{"formula": "monoclinic Nb1 Pt1 Se4", "sg": "P2/m", "case": "at 6 GPa", "xc": "PBE+D3(BJ)", "volume [Å3/atom]": 19}
{"formula": "orthorhombic La4 Mn3 Ru1 Si4", "sg": "Pmm2", "xc": "DFT-PBEsol", "DOS within ~0.4 eV of E_F [states/eV per atom]": 0.839, "spin polarization around the Fermi energy [%]": -41.54, "largest local magnetic moment (spin contribution) [μB]": 1.989}